hexagonal Mg₄Pt₂InAl (space group #187), zinc on the indium site (Zn_In), 1 out of 4 by DFT (PBEsol) => substitution energy -0.05 eV
trirutile-type MgBi₂O₆, nickel on the bismuth site (Ni_Bi), 1 out of 8 by DFT (PBEsol) (remark: doubtful: the cell isn't fully relaxed) => substitution energy 3.18 eV
orthorhombic Mg₃MoN₄ (space group #31), silver on the magnesium site (Ag_Mg) (site 1 of 2), 1 out of 12 by SevenNet-0 (machine-learned potential) => substitution energy 3.56 eV
tetragonal Sn₂TiO₄ (space group #135), sodium on the tin site (Na_Sn), 1 out of 8 by MACE-MPA-0 (machine-learned potential) => substitution energy -0.87 eV
hexagonal WSi2 (space group P6222), Tl substituting for Si, 1 in 18 by TM (remark: doubtful: it includes the strain energy of another functional's geometry) => substitution energy 3.70 eV
cubic NbIr₃ (space group #221), rhodium on the iridium site (Rh_Ir), 1 out of 24 by PET-MAD-S 1.6 (machine-learned potential) => substitution energy 0.06 eV
A15 Mo3Ge (space group Pm-3n), Sn substituting for Mo, 1 in 24 by r2SCAN meta-GGA => substitution energy 2.98 eV
H4MnO2Br2 (space group C2/m), Te substituting for Br, 1 in 8 by r2SCAN meta-GGA (remark: not the ground state) => substitution energy 2.55 eV